Simulation summary

According to r2SCAN, Ba2Zn3GaAl4 (P-4m2) has an ε2 at 0.5 eV excluding the intraband (Drude) term of 46, an ε2 at 0.75 eV excluding the intraband (Drude) term of 27, an ε2 at 1 eV excluding the intraband (Drude) term of 19, an ε2 at 1.25 eV excluding the intraband (Drude) term of 14, an ε2 at 1.5 eV excluding the intraband (Drude) term of 18 and an ε2 at 2 eV excluding the intraband (Drude) term of 21.
According to r2SCAN + SOC, BaCa2MoN4 (Pmn21) has a SOC-corrected r2SCAN band gap of 2.82 eV.